DFT results

[r²SCAN+rVV10//rev-vdW-DF2] reaction Ni(CO)4* → Ni(CO)3* + CO* on Al/Ni-terminated NiAl(110) precovered with 6.4 CO per nm², surface cell area 0.94 nm² (remark: the same calculation in rev-vdW-DF2 missed its lab check on clean surfaces' barriers; it binds differently on the clean surface): transition-state destabilization relative to the clean surface, both energies referenced to the gas (positive = less stable) = 0.36 eV